* α-cristobalite SiO2(101) slab terminated with F at an areal density of 4.9 nm⁻², etch step (*O)SiF3 + ClF3(g) → *OClF2 + SiF4(g) (ClF3 breaking the last Si-O back bond; once the site has reacted with 2 HF), simulation cell of 1.63 nm²: r2SCAN+rVV10 (remark: other bonds change too; the saddle may be that of another motion) ZPE correction to the activation energy from the adsorbed state 0.01 eV, ΔZPE (separated reactants → TS) 0.03 eV
* bare bixbyite In2O3(111), ligand transfer O* + POCl3 → O-POCl2* + Cl*, which hands Cl to a top In atom (originally bonded to 5 O), 1.78 nm² cell: r2SCAN+rVV10 zero-point vibrational energy correction to the reaction barrier from the path's starting geometry -0.01 eV, ΔZPE of the transition state relative to the separated reactants 0.01 eV, ZPVE correction to the adsorption energy before reaction 0.03 eV
* Ge(001)-(2×1):H surface, apart from the reacting sites, reaction SiHCl3(g) → SiHCl2* + Cl* (dissociative adsorption; SiHCl2 goes to the Ge atom and Cl to the Sn atom) at neighbouring atoms of two dimers in one row (bare Ge and bare Sn), A = 2.56 nm² per surface cell: r2SCAN+rVV10 zero-point energy correction to the activation energy from the adsorbed state -0.02 eV, ZPE(TS) − ZPE(separated reactants) -0.01 eV, change in zero-point energy on adsorption, before reaction 0.01 eV, ΔZPE of reaction (separated reactants → product) 0.01 eV
* (0001)-oriented beta-Si3N4 with surface concentrations of 6.0 OH/nm2 and 6.0 NH/nm2, reaction O-H* + WF6 → O-WF5* + HF (first ligand exchange), in-plane supercell area of 1.50 nm²: r2SCAN+rVV10 (remark: other bonds change too) zero-point energy correction to the activation barrier from the adsorbed state -0.12 eV
* otherwise clean InAs(001)-β2(2×4), reaction AsH2C(CH3)3(g) + CH3* → AsHC(CH3)3* + CH4(g) (exchange with a surface group; the molecule's H atom bonds to the surface group's C atom, and the rest of the molecule stays on the surface) at a surface In atom at the trench's edge, a neighbouring As bears H, 2.96 nm² cell: r2SCAN+rVV10 zero-point energy correction to the activation energy from the adsorbed state -0.08 eV, ZPE(TS) − ZPE(separated reactants) -0.07 eV, change in zero-point energy on adsorption, before reaction 0.01 eV, zero-point vibrational energy (ZPVE) correction to the reaction energy between separated reactants and separated products 0.03 eV
* bare r-TiO2(110) (r = rutile), ligand transfer O* + SiF4 → O-SiF3* + F*, which hands F to a top Ti atom (originally bonded to 5 O), surface area of 1.15 nm² per cell: r2SCAN+rVV10 (remark: sensitive to the slab's thickness) zero-point correction to the activation barrier from the adsorbed state -0.01 eV, ΔZPE of the transition state relative to the separated reactants 0.01 eV, ZPVE correction to the adsorption energy before reaction 0.03 eV, ΔZPE of reaction (separated reactants → product) 0.03 eV
* F-terminated Si(110) (one F per surface Si atom), etch step (*Si)(*SiF)SiF2 + HCl(g) → (*Si)SiClF2 + *SiHF (HCl breaking the Si-Si chain bond; once the site has reacted with 1 F2), simulation cell of 1.25 nm²: r2SCAN+rVV10 ZPE correction to the activation energy from the adsorbed state -0.05 eV, ΔZPE (separated reactants → TS) -0.01 eV, change in zero-point energy upon adsorption, before reaction 0.04 eV, ΔZPE of reaction, from isolated reactants to product 0.10 eV
* θ-TaN(0001), with a full layer of NH in the places of the next N, reaction N-TaCl4* + NH2 → N-TaCl3(NH2)* + Cl (ligand's substitution by a radical; following N-H* + TaCl5 → N-TaCl4* + HCl; the grafted Ta is bonded to one N of the surface), A = 0.89 nm² per surface cell: r2SCAN+rVV10 (remark: its electronic state is in doubt) zero-point energy correction to the activation energy from the adsorbed state 0.01 eV, ZPE(TS) − ZPE(separated reactants) 0.17 eV, change in zero-point energy on adsorption, before reaction 0.16 eV, zero-point vibrational energy (ZPVE) correction to the reaction energy between separated reactants and separated products 0.15 eV
* bare GaP(110), etch step PF3(g) → F (on 1 Ga) + PF2 (on 1 P) (PF3 breaking its P-F bond), 1.25 nm² cell: r2SCAN+rVV10 zero-point correction to the activation barrier from the adsorbed state -0.04 eV, ΔZPE of the transition state relative to the separated reactants 0.00 eV, ZPVE correction to the adsorption energy before reaction 0.04 eV, ΔZPE of reaction (separated reactants → product) 0.00 eV
* otherwise clean InP(110), reaction SH* → S* + H* (decomposition of an adsorbed fragment; the group's H moves to a surface P atom that is three or more bonds from its site, and its S atom bonds to a surface In atom that is two bonds from its site) at two bonded surface atoms (In-SH and P-H), 1.47 nm² cell: r2SCAN+rVV10 zero-point vibrational correction to Ea, from the start of the path -0.07 eV, change in the calculated reaction energy on including ZPE 0.00 eV
* TiN(111) capped by a complete NH layer occupying the next N layer's sites, reaction N-H* + TiBr4 → N-TiBr3* + HBr (first ligand exchange), A = 0.93 nm² per surface cell: r2SCAN+rVV10 zero-point energy correction to the activation energy from the adsorbed state -0.02 eV, ZPE(TS) − ZPE(separated reactants) -0.03 eV, change in zero-point energy on adsorption, before reaction -0.01 eV, zero-point vibrational energy (ZPVE) correction to the reaction energy between separated reactants and separated products -0.12 eV
* bixbyite Y2O3(111) with a bridging hydroxyl coverage of 3.1 OH/nm², reaction O-H* + WF6 → O-WF5* + HF (first ligand exchange), A = 1.94 nm² per surface cell: r2SCAN+rVV10 (remark: a more strongly bound state lies off this path; other bonds change too) zero-point energy correction to the activation energy from the adsorbed state -0.07 eV